Calculated properties

formula, space group, system, theory, remark, result
the aqueous oxidation of the Si-Sn bond of SiH3-SnH3 (a cluster model of SiGeSn) by peracetic acid, -, "3 further explicit waters, etchant at 1 mol/L, multistep oxidation", r2SCAN-D4/SMD//B3LYP-D4, this method missed its lab check, "Gibbs free energy of the reactant complex relative to the separated reactants at 25 °C 25.4 kJ/mol; Gibbs energy of the addition intermediate at 25 °C measured from the isolated reactants 73.5 kJ/mol; ΔG(TS2) vs. separated reactants (Sn–O forming, Si–Sn and O–O breaking, H transfer, 25 °C) 77.4 kJ/mol; relative Gibbs energy of the post-reaction complex (25 °C, separated reactants as zero) -393.2 kJ/mol"
elementary step CO2* → CO* + O* at the Si/Ti-terminated (0001) surface of Ti5Si3, -, -, harmonic transition-state theory on rev-vdW-DF2, this method missed its lab check on barriers; the program warned about an electronic state; the saddle is mainly another motion than the bond's breaking, log10 of the forward rate constant in s⁻¹ at 200 °C 8.0; log10 of the forward rate constant in s⁻¹ at 300 °C 8.8; log10 of the forward rate constant in s⁻¹ at 400 °C 9.4; base-10 logarithm of the reactive sticking coefficient at 300 °C 0.0
"In-Ga-Zn oxide (amorphous, 1:4:1 metal atomic ratio)", -, "O atom (bonded to 1 In and 2 Ga; 3.13 Å from the defect) at interstitial H (charge -1; as H on metal; nearest metals Ga at 1.8 Å, In at 1.9 Å, Ga at 2.8 Å, Ga at 3.0 Å and Zn at 3.2 Å)", HSE06 on r2SCAN geometries, such values missed their lab check; a learned potential made the glass; usually not the lowest form at this charge, C_Q (e²qQ/h) of ¹⁷O 5.98 MHz
alpha-quartz SiO2, P3221, "Al on Si's site next to As on Si's site, net spin 1 μB at charge -1 and 0 μB at charge -2", HSE, one charge is never the lowest (negative U); the pair isn't bound at some charges, ΔQ (-1/-2) 2.98 amu^½ Å; maximum atomic displacement between charge states -1 and -2 0.28 Å
"hydroxylated m-HfO2(-111) (2.3 terminal OH, 2.3 bridging OH and 2.3 H2O per nm²)", -, "reaction O-H* + InMe3 → O-InMe2* + CH4 (first ligand exchange), 1.31 nm² cell", r2SCAN+rVV10, not checked against measurements, reaction energy from separated reactants to separated products -2.26 eV; energy change from separated reactants to products still adsorbed on the surface -2.46 eV; product desorption energy 0.20 eV
O interstitial defect in a low-density amorphous InGaZnO4 network (4.75 g cm⁻³), -, "at a site where it rests at charge 0 as a peroxide ion, with O bonded to Ga at 1.90 Å, In at 2.28 Å, and O bonded to Zn at 2.15 Å, In at 2.25 Å, In at 2.26 Å", r²SCAN, "a learned potential made the glass; not checked against measurements, and a related check on crystals missed; the RPA puts such levels lower in energy; one site in one model; includes a lasting rearrangement of the glass", E_CBM - E(0/2−) 1.21 eV
hydroxylated monoclinic ZrO2(001) surface (7.5 bridging OH/nm²), -, "Zr atom (in C6H18N3Zr; bonded to 3 N, and to 3 O of the surface) of the adsorbed product of the step O-H* + Zr(NMe2)4 → O-Zr(NMe2)3* + HNMe2, coverage 0.93 per nm²", r2SCAN on r2SCAN+rVV10 geometries, the product may have lower forms, "Bader charge on Zr in the ground state 2.50 e; Bader charge of Zr with the core hole (hole charge included) 2.46 e; ΔN_Bader of the adsorbate (core-hole state minus ground state, overestimates charge transfer) 0.32"
amorphous In-Ga oxide (In:Ga = 1:1), -, "O atom (bonded to 2 In and 1 Ga at 1.83 to 2.15 Å), defect-free, quenched sample 8", r2SCAN with semicore states, such values missed their lab check; a learned potential made the glass, C_Q (e²qQ/h) of ¹⁷O 4.15 MHz
"first transition state in the aqueous cleavage of the Si-O bond of SiF-O at a corner of the prism Si6O9, on the edge between its two triangles, whose other corners bear H (a cluster model of SiO2) by H3PO4", -, "3 further explicit waters, etchant at 1 mol/L, associative path; at this point: Si-O forms", ωB97M-V/SMD//B3LYP-D4, -, Si-O WBO (bond to leaving group) 0.70; IAO partial charge of the central Si 1.96 e; IAO charge q(O) of the leaving atom -1.00 e; Wiberg bond index of the forming Si–O bond 0.21
elementary step W(CH3)6* → W(CH3)5* + CH3* on the Si-terminated tetragonal WSi2(112) slab bearing 6.4 Cl per nm², -, 1.24 nm² cell, harmonic transition-state theory on RPBE//rev-vdW-DF2, "the layer has a lower arrangement that the search missed; the surface itself rearranges; the layer rearranges into a higher form than its reference, and a lower one may exist; may include a further rebuilding of the surface; any barrier to entering the layer is left out; no saddle, as the path falls straight to the products; may be too fast, as any rise to the separated fragments isn't counted; further bonds break past the saddle", "common logarithm of the reaction probability per surface collision from the gas phase at 300 °C, layer blocking not included -16.1"
"In-Ga-Zn oxide (amorphous, 3:1:1 metal atomic ratio)", -, "Zn atom (bonded to 4 O; 2.72 Å from the defect) at an O vacancy holding two H (charge 0; as two H on metals; the missing O was bonded to 2 In and 1 Ga; nearest metals In at 1.8 Å, Ga at 2.0 Å, In at 2.9 Å, Zn at 3.1 Å and In at 3.3 Å)", LAK on r2SCAN geometries, such values missed their lab check; a learned potential made the glass; includes a lasting rearrangement of the glass, ⁶⁷Zn C_Q 19.1 MHz
diamond-cubic Ge, Fd-3m, "P on Ge's site next to P on Ge's site, net spin 0 μB at charge +2 and 1 μB at charge +1", HISS, "the pair isn't bound at some charges; from an extrapolated curve; such barriers missed their lab check, and real ones can be far lower", "ΔEb for electron capture, q = +2 (classical, from potential energy curves along the configuration coordinate) 0.09 eV; Eb (Marcus), electron capture, q = +2 0.03 eV; Marcus activation energy for hole capture by the defect in charge state +1 0.01 eV"
bare In0.5Ga0.5As(110), -, "etch step *AsH + HF(g) → F (on 1 Ga) + *AsH-H (HF splitting its H-F bond; once the site has reacted with 1 HF), 1.46 nm² cell", RPBE//r2SCAN+rVV10, not checked against measurements; the alloy is an ordered stand-in, adsorption energy E_ads before reaction (negative = exothermic) -0.59 eV; E_rxn (product minus isolated reactants) 0.46 eV
aqueous reaction of water with the Ta2O5 model cluster TaO(OH)2-OTaO(OH)2 that breaks the Ta–O bond, -, "no further explicit waters, etchant at 1 mol/L, hydrolysis", r2SCAN-D4/SMD//B3LYP-D4, "this method missed its lab check; includes the metal's uptake of water; the metal may hold too few waters; forms with a further bridge, which can be much lower, were left out", "Gibbs free energy of the reactant complex relative to the separated reactants at 25 °C -16.6 kJ/mol; ΔG‡ (Ta–O cleavage, 25 °C, vs. separated reactants) 29.7 kJ/mol; relative Gibbs energy of the post-reaction complex (25 °C, separated reactants as zero) 12.5 kJ/mol"
a-InGaO (In:Ga = 1:5), -, "Ga atom (bonded to 5 O at 1.87 to 1.99 Å), defect-free, quenched sample 4", r2SCAN with semicore states, such values missed their lab check; a learned potential made the glass, C_Q(⁷¹Ga) 10.1 MHz
gas-phase conversion of Ta(CH3O)3Cl2 to Ta(CH3O)4Cl via protonolysis by CH3OH with release of HCl, -, -, ωB97M-V//ωB97X-D3(BJ), this method missed its lab check on activation energies; the saddle lies below the separated products, ΔH‡(298 K) relative to separated reactants on the singlet surface -7.9 kJ/mol
thermal ALD of Ni on Ni(111) using nickelocene followed by (CH3)3CNH2, -, "doses: 10 Pa for 2 s then 100 Pa for 10 s, with 5 s purges", a mean-field microkinetic model on r2SCAN+rVV10//rev-vdW-DF2 (worse than guessing on published processes), "this model missed its lab check; the model has no sink for the precursor's carbon, so any that stays limits growth; no growth of Ni, with solid C favoured; that may be false, as this functional puts deposition too far uphill", net Ni loading per cycle at T = 100 °C 0.00 atoms/nm²; net Ni loading per cycle at T = 200 °C 0.00 atoms/nm²; net Ni loading per cycle at T = 300 °C 0.00 atoms/nm²; net Ni loading per cycle at T = 400 °C 0.00 atoms/nm²
beta-gallium oxide, C2/m, "Be–Hf defect pair (Be_Ga–Hf_Ga), charge 0, at a 6-fold site of Ga and a 4-fold site of Ga, C1 symmetry", HSE06 at r2SCAN's lattice, -, mean Be–O distance (defect Be to 2 O neighbours) 1.650 Å
a free-standing (001) film of 6 cation layers cut from polar orthorhombic (Pca21) ZrO2, -, "polar axis c, 1×2 cell, with 2 × (OH⁻ added on the positive face and H⁺ added on the negative face), doped with 1 Al for Zr and 1 interstitial H per 53 Å² cell, dopants in the outermost cation layer at the polarization's positive face", r2SCAN+rVV10, not checked against measurements, dopant-induced mean bond-vector change of cation layer 1 (layers counted from the polarization's positive face) 0.16 Å; dopant-induced mean bond-vector change of cation layer 2 (layers counted from the polarization's positive face) 0.06 Å; dopant-induced mean bond-vector change of cation layer 3 (layers counted from the polarization's positive face) 0.02 Å; dopant-induced mean bond-vector change of cation layer 4 (layers counted from the polarization's positive face) 0.01 Å; dopant-induced mean bond-vector change of cation layer 5 (layers counted from the polarization's positive face) 0.00 Å; dopant-induced mean bond-vector change of cation layer 6 (layers counted from the polarization's positive face) 0.00 Å
amorphous In-Ga-Zn oxide (In:Ga:Zn = 2:1:3), -, "H atom (neighbours Zn at 1.64 Å (which has 3 O), Zn at 1.68 Å (3 O); nearest O at 2.86 and 2.89 Å) at an O vacancy holding two H (charge 0; as two H on metals; the missing O was bonded to 1 Ga and 3 Zn; nearest metals Zn at 1.9 Å, Zn at 2.0 Å, Zn at 2.5 Å, Ga at 3.2 Å and Zn at 3.3 Å)", HSE06 on r2SCAN geometries, "such values missed their lab check, which had only other elements; a learned potential made the glass", electric quadrupole coupling constant C_Q of the ²H nucleus 0.056 MHz; η (EFG) 0.73
bare RuAl(110) surface, -, "ordered monolayer of the amine C12H27N (R-NH2 → RNH2*, R = dodecyl), 5.32 molecules per nm², 2 per cell", rev-vdW-DF2, r2SCAN+rVV10's magnetism here may be an artefact, no. of gauche bonds in tails 0 per cell; average number of bonds formed with the substrate 1 per molecule; mean N_ads–Ru_surf bond length 2.27 Å
reconstructed bare β-Si3N4(0001), -, "one impact of a neutral 5 eV Cl atom, incident along the normal, on a line that passes 1.78 Å from N 0.8 Å below the top and 0.46 Å from Si 1.9 Å below the top, slab at 0 K, depths below the host's highest atom, negative above it", r2SCAN molecular dynamics, "the total energy wasn't well conserved; one trajectory, not a mean", kinetic energy (KE) of the substrate atoms at a simulation time of 80.2 fs 1.38 eV; kinetic energy (KE) of the substrate atoms at a simulation time of 97.5 fs 2.31 eV; kinetic energy (KE) of the substrate atoms at a simulation time of 115 fs 2.71 eV; kinetic energy (KE) of the substrate atoms at a simulation time of 136.6 fs 2.68 eV; kinetic energy (KE) of the substrate atoms at a simulation time of 189.9 fs 2.21 eV; kinetic energy (KE) of the substrate atoms at a simulation time of 232 fs 1.43 eV
a-InZnO (In:Zn = 2:1), -, "In atom (bonded to 6 O; 2.88 Å from the defect) at interstitial H (charge +1; as a hydroxyl; nearest metals Zn at 2.4 Å, In at 2.6 Å, Zn at 2.8 Å, In at 2.9 Å and In at 2.9 Å)", r²SCAN, "such values missed their lab check, which had only other elements; a learned potential made the glass", C_Q(¹¹⁵In) 316 MHz; η (EFG) 0.44
sinoite (disilicon dinitride oxide), -, "Al–N defect pair (Al_Si–N_O), charge 0, spin 1, about C1 symmetry, nucleus: N with 3 Si at 1.70 to 1.73 Å, 2.71 Å from the atom with the most spin", HSE, -, smallest-magnitude principal value of the ¹⁴N hyperfine tensor 1.61 MHz; ¹⁴N principal hyperfine coupling constant (middle by magnitude) 1.85 MHz; principal ¹⁴N hyperfine coupling constant of largest magnitude 6.58 MHz; core polarisation term of the ¹⁴N isotropic HFCC -1.51 MHz
gaseous GaPhCl2, -, name: dichloro(phenyl)gallium, G0W0@ωB97X-D3(BJ)//ωB97X-D3(BJ), not checked against measurements, "ionisation energy of occupied level 20, counted from the highest, degenerate levels grouped 26.9 eV; ionisation energy of occupied level 21, counted from the highest, degenerate levels grouped 27.2 eV; ionisation energy of occupied level 22, counted from the highest, degenerate levels grouped 27.3 eV"
reaction Co(Me-amd)2(g) → Co(s) + C2H4(g) + C2H2(g) + 4 HCN(g) + 4 H2(g), -, "Me-amd: N,N'-dimethylacetamidinate", optB88-vdW//rev-vdW-DF2, "this method missed its lab check, putting depositions too far uphill", electronic reaction energy ΔEr 8.77 eV; reaction free energy at 200 °C with each gas at 1 bar 1.46 eV; reaction free energy at 300 °C with each gas at 1 bar 0.22 eV; reaction free energy at 400 °C with each gas at 1 bar -1.04 eV
"Mg at the Cu/rock-salt TaN coincidence interface (Cu(111) ∥ TaN(111), Ta-terminated)", -, "substituting on the most compressed Cu site, one solute atom per 0.72 nm², matched at 13:9 surface cells, rotated by 13.9°, TaN strained by -2.3% and -2.3%", r²SCAN, "not checked against measurements; an idealized interface, with no sites tried inside the TaN; the partner has distorted", impurity segregation energy with respect to the substitutional position in bulk Cu (negative = attractive) 0.59 eV
reaction HCOOH* → HCO* + OH* on Rh(111) precovered with 2.5 Me-amd per nm², -, "1.57 nm² cell, Me-amd: N,N'-dimethylacetamidinate", RPBE//rev-vdW-DF2, not checked against measurements, reaction energy for separately adsorbed reactants and products 0.51 eV
titanium carbide (TiC), Fm-3m, "Be dissolved, rich limits set by the pure elements or spontaneous vacancies, ignoring other compounds", RPBE on r2SCAN geometries, the same calculation in r2SCAN missed its lab check, "equilibrium Ea for C-vacancy-assisted diffusion from the ground-state site, Ti-rich 1.72 eV; equilibrium activation energy for diffusion by the C vacancy mechanism, relative to its most stable site (C-rich limit) 2.58 eV"
bare InP(110) surface, -, "band of the symmetric Hf-Cl stretch of Cl bonded to Hf and In (mixed with the Hf-P stretch of P bonded to Hf and three In; one mode per cell) at the reacting site after the step HfCl4 → HfCl3* + Cl*, 1.5 nm² cell", rev-vdW-DF2, the product may have lower forms, ⟨d⟩ of the stretching bonds 2.343 Å
protonolysis reaction Zn(C2H5)2 + (CH3)3CNH2 → Zn((CH3)3CNH)(C2H5) + C2H6 in the gas phase, -, -, transition-state theory with Eckart tunneling on ωB97M-V//ωB97X-D3(BJ), this method missed its lab check on rates, "log₁₀ reaction probability per collision (100 °C, high-pressure limit) -17.9; log₁₀ reaction probability per collision (200 °C, high-pressure limit) -15.6; log₁₀ reaction probability per collision (300 °C, high-pressure limit) -14.0; log₁₀ reaction probability per collision (400 °C, high-pressure limit) -12.8"
a-InGaO (In:Ga = 1:2), -, "O atom (bonded to 1 In and 2 Ga at 1.82 to 2.18 Å), defect-free, quenched sample 4", r2SCAN with semicore states, such values missed their lab check; a learned potential made the glass, C_Q (e²qQ/h) of ¹⁷O 5.31 MHz